{"compound": "free-standing Hf0.5Zr0.5O2 slab (parent phase: tetragonal P42/nmc, orientation: (110), cation layers: 6)", "system": "indexed on a 3.6 × 3.6 × 5.2 Å cell, Hf and Zr in alternate planes, with 1 NH3 taken up on each face per 26 Å² cell", "method": "HSE06 on r²SCAN+rVV10 geometries", "remark": "not checked against measurements; the bare film is only metastable; it may have no barrier to the lower form; sensitive to the arrangement of H; only metastable", "change in ionisation energy from the bare film (from the bulk band edge, mean of both faces) [eV]": -1.48}
{"compound": "a free-standing (011) film of 8 cation layers cut from polar orthorhombic (Pca21) ZrO2", "system": "polar axis c, with 5 H2O taken up on each face per 38 Å² cell", "method": "r²SCAN+rVV10", "remark": "not checked against measurements; the bare film is only metastable; some molecules are loosely bound and turn easily; sensitive to the arrangement of H", "change in ionisation energy from the bare film (from the bulk band edge, mean of both faces) [eV]": 0.08}
{"compound": "free-standing HfO2 slab (parent phase: tetragonal P42/nmc, orientation: (101), cation layers: 5)", "system": "indexed on a 3.6 × 3.6 × 5.2 Å cell, with 4 H2O taken up on each face per 45 Å² cell", "method": "r²SCAN+rVV10", "remark": "not checked against measurements; the bare film is only metastable; it may have no barrier to the lower form; some molecules are loosely bound and turn easily; sensitive to the arrangement of H; only metastable", "change in ionisation energy from the bare film (from the bulk band edge, mean of both faces) [eV]": -1.31}
{"compound": "free-standing (001)-oriented anatase TiO2 film (I41/amd, 6 cation layers thick)", "system": "2×2 cell, with 6 HF taken up on each face per 57 Å² cell", "method": "one-shot HSE06 on r²SCAN+rVV10 orbitals and geometries", "remark": "not checked against measurements; some molecules are loosely bound and turn easily; sensitive to the arrangement of H", "change in ionisation energy from the bare film (from the bulk band edge, mean of both faces) [eV]": 1.02}
{"compound": "free-standing θ-Al2O3(-201) slab (C2/m) with 6 cation layers", "system": "indexed on a 11.8 × 2.9 × 5.6 Å cell, 2×1 cell, with 4 H2O taken up on each face per 41 Å² cell", "method": "one-shot HSE06 on r²SCAN+rVV10 orbitals and geometries", "remark": "not checked against measurements; some molecules are loosely bound and turn easily; sensitive to the arrangement of H", "change in ionisation energy from the bare film (from the bulk band edge, mean of both faces) [eV]": -1.30}